Computed values

Q: What does r2SCAN give for GaScSnZn [Pmmm, orthorhombic]?
A: The average QTAIM charge of Sc is 1.41 e, the average QTAIM charge of Zn is -0.25 e, the average QTAIM charge of Ga is -0.55 e and the average QTAIM charge of Sn is -0.62 e.

Task: estimate the r2SCAN+U result for Li$_4$MgNi$_3$O$_8$ [P2/c, monoclinic].
Answer: effective mass of holes at 8° to the ab-plane normal 0.74 m_0, effective hole mass along a direction 8° from the a axis 2.3 m_0 and hole effective mass along [010] 2.6 m_0